compound & functional & remark & common logarithm of the rate constant of the back reaction in s⁻¹ per site, at 300 °C and unit coverages \\
\hline
reaction Al(CH3)(Cp)* → Al(Cp)* + CH3* on Al-terminated θ-CuAl2(001) & harmonic transition-state theory on r2SCAN+rVV10//rev-vdW-DF2 & the same calculation in rev-vdW-DF2 missed its lab check on barriers; the barrier may be far too high, as the path may not begin at the reactant's lowest pose; the path may not begin at the reactant's pose & 8.3 \\